First-principles data

Au4Ga3Sn3 [P3m1], neutral gold vacancy defect (site 1 of 4), 40-atom supercell by rVV10 -> density of states within about 0.4 eV of the Fermi energy 0.377 states/eV per atom
Ga3AlPSb3 [P3m1], (11-20) surface, 10.5 Å film by SevenNet-l3i5 (machine-learned potential) -> specific surface energy 0.40 J/m2